DFT (PBEsol) predicts that a (010)-oriented TaCrN$_{2}$ surface (Cm, no. 8) (4.1 Å thin film) (remark: not the ground state) has a mean distance to the nearest neighbour of 1.959 Å, a distance between the film's outermost nuclei of 2.239 Å and a shortest distance between two atoms of 1.884 Å. SCAN gives a (110)-oriented c-boron phosphide surface (6.4 Å thin film) (remark: doubtful: it includes the strain energy of another functional's geometry) a surface energy of 2.12 J/m². revPBE gives a (11$\bar{2}$0)-oriented Al$_{2}$PAs surface (R3m, no. 160) (5.9 Å thin film) an ionization potential of 5.37 eV. DFT (PBEsol) gives AlGaO3 (R3c) a volume of 9.1 Å³ per atom. PW91 gives the (0001) surface of hcp Ge (P63/mmc) (5.0 Å film) (remark: doubtful: it includes the strain energy of another functional's geometry) a surface energy of 0.30 J/m². When Ge (Fd-3m) is measured, the surface energy is 1.06 J/m² ({111} implied). r2SCAN+D3(BJ) gives magnesium germanium nitride (MgGeN$_{2}$) (R3m, no. 160) a mean electron effective mass of 0.16 electron masses. PBE0@PBE predicts that a (100)-oriented polar orthorhombic zirconium dioxide surface (10.6 Å thin film) has a calculated band gap of 6.39 eV. Experimentally, bulk ZrO2 (phase not stated) has a band gap of 5.8 eV. DFT (PBE) predicts that a (100)-oriented NbVO$_{4}$ surface (I$\bar{4}$m2, no. 119) (3.9 Å thin film) has an ionization potential of 4.71 eV.